Computed values

At the r²SCAN level, KMoS2 (P2/c) shows a net magnetic moment μ of 0.00 μB/atom.
At the GGA-PBE level, hexagonal Pd2Ge (P-62m) shows a net magnetic moment μ of 0.00 μB/atom.